First-principles data

| Formula | Space group | Functional | Result |
|---|---|---|---|
| ordered Mg1.5Zn0.5Pt | No. 65 | r2SCAN | states at Fermi level with spin-orbit coupling 0.31 per eV per atom; cohesive energy with spin-orbit coupling 3.43 eV/atom |
| YRh4Al8 | No. 139 | r2SCAN | colour CIELAB (L*) 78; colour CIELAB (a*) 3; colour CIELAB (b*) 13; colour CIELAB (C*) 13 |